DFT results

At the HSE06, as a correction to r2SCAN+rVV10 level, a (100) slab of NbOF3 [#44] shows a HSE06 ionisation potential (IP) of 11.02 eV and an electron affinity χ of the lowest-energy surface calculated with HSE06 of 5.77 eV.
According to HSE06, as a correction to r2SCAN, a (100) slab of perovskite LaLuO3 has a HSE06 ionisation potential (IP) of 6.45 eV and an EA (HSE06) of 0.08 eV.
According to HSE06, as a correction to r2SCAN, the (010) surface of CsLaTh2O6 [P21/m] has a HSE06 ionisation potential (IP) of 4.09 eV and an EA (HSE06) of -0.37 eV.
At the HSE06, as a correction to r2SCAN+rVV10 level, the (101) surface of KNa2NbS4 [P-421c] (against: InP) (remark: about 1.8 eV more on a face of like energy) shows a HSE06 ionisation potential (IP) of 4.85 eV and an EA (HSE06) of 1.92 eV.
According to HSE06, as a correction to r2SCAN+rVV10, a (010) slab of PbTiO4 [#65] (remark: the crystal distorts in a learned potential) has a HSE06 ionisation potential (IP) of 8.26 eV and an electron affinity χ of the lowest-energy surface calculated with HSE06 of 5.90 eV.
According to HSE06, as a correction to r2SCAN+rVV10, a (100) slab of BaSe3 [#113] has a HSE06 ionisation potential (IP) of 5.99 eV and an EA (HSE06) of 4.08 eV.
According to HSE06, as a correction to r2SCAN+rVV10, the (001) surface of Bi6NbO8Cl7 [P21/m] has a HSE06 ionisation potential (IP) of 7.98 eV and an EA (HSE06) of 5.42 eV.
According to HSE06, as a correction to r2SCAN+rVV10, a (01-15) slab of InF3 [#167] (remark: about 1.0 eV less on a face of like energy) has a HSE06 ionisation potential (IP) of 12.33 eV and an electron affinity χ of the lowest-energy surface calculated with HSE06 of 5.84 eV.